Computed values

According to ωB97M-V/SMD//B3LYP-D4 with no outer waters, Cu(C₄H₅O₆)(H₂O)₅⁺ (aq) (octahedral, doublet, ligand bound by 1 carboxyl O, protonated at alcohol O ×2 and carboxyl O; ligand, in any protonation state: L-tartrate) has a Wiberg bond order between copper and the coordinated carboxyl oxygen of 0.23, a lowest Cu–OH2 Wiberg bond index of 0.07 and a maximum Cu–OH₂ Wiberg bond index of 0.18.